Calculated properties

r2SCAN predicts that Ag_Ta in a-TaB2 (averaged over sites) (remark: not checked against measurements; a learned potential made the glass; some hops end in hardly any well; some hops differ from the host atom's; sites were chosen for an easy hop of the host's atom) has an activation energy of the vacancy hop relative to Ta's own (barrier difference less binding) of -1.99 eV. HSE06 on r²SCAN+rVV10 geometries gives a free-standing HfO2 slab (parent phase: polar orthorhombic Pca21, orientation: (010), cation layers: 4) (polarization along c, fluorine substituted for oxygen 2:1 on both surfaces, 2 O replaced per surface per 26 Å² cell) (remark: not checked against measurements; it may have no barrier to the lower form; only metastable; the k-mesh can miss a band edge) an ionisation energy (face with the higher vacuum level) of 10.88 eV, an ionisation energy (face with the lower vacuum level) of 8.42 eV, an electron affinity (face with the higher vacuum level) of 4.97 eV, an electron affinity (face with the lower vacuum level) of 2.51 eV and a calculated band gap (counting any surface states) of 5.90 eV. PBE0-D3(BJ)/SMD//B3LYP-D4 with no outer waters gives the aqueous conversion of [Ti(C4H3O6)(OH)3(H2O)]²⁻ (distorted octahedral, singlet, ligand bound by 1 alcohol O and 1 carboxyl O, protonated at alcohol O) to [Ti(C4H3O6)(OH)3]²⁻ (octahedral, singlet, ligand bound by 1 alcohol O and 2 carboxyl O, protonated at alcohol O) (balanced by liquid water; ligand, in any protonation state: L-tartrate) (remark: not checked against measurements) a standard Gibbs energy change at 25 °C of -12.9 kJ/mol. r²SCAN with half a core hole predicts that an O atom (neighbours Zn at 1.97 Å (which has 4 O), In at 2.06 Å (5 O), In at 2.12 Å (5 O)) in a-In–Ga–Zn–O with cation ratio In:Ga:Zn = 2:1:1 (pristine, quenched model 1, 1 eV broadening, energies calibrated against the measured ZnO peak) (remark: such values missed their lab check; a learned potential made the glass) has an onset of the O K-edge absorption (where the cross-section reaches 0.25 Mb) of 531.11 eV, a centroid of the O K-edge absorption (over 528 to 548 eV) of 538.19 eV, a peak energy of the O K-edge absorption (1st of 4 peaks) of 533.1 eV, a peak energy of the O K-edge absorption (2nd of 4 peaks) of 537.1 eV, a peak energy of the O K-edge absorption (3rd of 4 peaks) of 539.6 eV and a peak energy of the O K-edge absorption (4th of 4 peaks) of 543.3 eV.